First-principles data

According to r²SCAN, hexagonal Tb5Si3B in P6_3/mcm has a terbium 5d density of states at the Fermi energy per eV per terbium atom of 0.84, a silicon 3p density of states at the Fermi energy per eV per silicon atom of 0.41 and a boron 2p density of states at the Fermi energy per eV per boron atom of 1.09.